Formula, Symmetry, Case, Method, Remark, Result
ε-iron monosilicide, No. 198, uniaxial strain ε = -2% along [001], PBE, -, "E_strain 4.657 meV per atom; σ (uniaxial, tension positive) -6.840 GPa"
CrPt₂CoO₄, No. 2, under biaxial strain of +0.8% in the (010) plane, PBEsol, doubtful, E_strain 1.785 meV per atom